Simulation summary

- WPt$_{5}$Zn$_{4}$(110) [No. 123], film thickness 3.9 Å: r²SCAN surface energy γ 1.98 J m-2
- PtPdTeSe$_{3}$(010) [No. 7], film thickness 6.0 Å: PBEsol surface energy γ 0.62 J m-2
- Pd$_{3}$Bi(100) [No. 51], film thickness 21.1 Å: AM05 (remark: doubtful: it includes the strain energy of another functional's geometry) surface energy γ 1.08 J m-2
- 1T-palladium diselenide(11$\bar{2}$0), film thickness 7.5 Å: PET-OMat-S (machine-learned potential) surface energy γ 0.65 J m-2
- Pt$_{2}$NiCu$_{3}$(100) [No. 12], film thickness 3.9 Å: SevenNet-l3i5 (machine-learned potential) surface energy γ 1.98 J m-2
- NiAuSn$_{3}$(110) [No. 14], film thickness 9.2 Å: r2SCAN+rVV10 surface energy γ 0.67 J m-2
- TaIr$_{2}$Ga(100) [No. 139], film thickness 4.0 Å: r²SCAN surface energy γ 2.61 J m-2
- Ni$_{6}$GaAl$_{5}$(010) [No. 65], film thickness 12.2 Å: PBEsol surface energy γ 1.79 J m-2
- NbNiGe [Pnma], (100) surface, 9.4 Å film: optB86b-vdW (remark: doubtful: it includes the strain energy of another functional's geometry) surface energy γ 2.80 J m-2
- ScTiIrNi(110) [No. 216], film thickness 6.6 Å: r²SCAN surface energy γ 1.63 J m-2
- FePd$_{6}$Zn$_{5}$(100) [No. 12], film thickness 19.6 Å: r2SCAN+rVV10 surface energy γ 1.64 J m-2
- Au$_{5}$Ag$_{4}$Ge(101) [No. 123], film thickness 8.6 Å: r²SCAN surface energy γ 0.97 J m-2
- ordered W$_{0.8}$Mo$_{0.2}$(100) [No. 87], film thickness 10.6 Å: r²SCAN surface energy γ 3.90 J m-2
- La$_{4}$CoBi$_{2}$(100) [No. 139], film thickness 7.4 Å: HISS (remark: doubtful: it includes the strain energy of another functional's geometry) surface energy γ 0.76 J m-2
- TaMnCo2 [Fm-3m], (110) surface, 6.2 Å film: MACE-MPA-0 (machine-learned potential) surface energy γ 2.04 J m-2
- Ba$_{3}$NF$_{3}$(010) [No. 11], film thickness 4.0 Å: PET-MAD-S 1.6 (machine-learned potential) surface energy γ 0.43 J m-2